DFT results

| Compound | Space group | Functional | c33 [GPa] | c44 [GPa] |
|---|---|---|---|---|
| Bi₂InTl | #123 | GGA-PBE | 41.70 | 13.64 |